Simulation summary

Compound  Symmetry  Functional  Volume per atom [Å3/atom]
ZrSc₂CaO₆  P2₁/c, monoclinic  MACE-MPA-0 (machine-learned potential)  13.1